Calculated properties

With rVV10, we obtain for trigonal Pt₂SSe₂Te [P3m1, #156] a frequency of the lowest Γ-point optical mode (negative values denote imaginary frequencies) of 33.34 cm⁻¹. With GGA-PBEsol, we obtain for hexagonal TiAl₂ [P6/mmm, #191] a frequency of the lowest Γ-point optical mode (negative values denote imaginary frequencies) of 96.67 cm⁻¹.